Simulation summary

Within PBE force theorem, CoRhO4 [P2/m] (transition: Curie) is found to have a force-theorem Weiss temperature of 65 K.